rhombohedral intermetallic LiCaRuGa3 (R3m), (0001) plane strained biaxially by -0.75%
functional: r2SCAN
calculated band gap: 0.00 eV

monoclinic barium manganese hydride Ba2MnH7 (Cm), fixed Ba2ReH7 cell
functional: HSE06
calculated band gap: 2.66 eV

tetragonal LuGeS (P4/nmm)
functional: HSEsol
calculated band gap: 0.00 eV

orthorhombic zirconium oxide ZrO2 (Pca21)
functional: LDA
calculated band gap: 3.78 eV
measured: ZrO2 (phase not stated): band gap = 5.8 eV (gate oxide)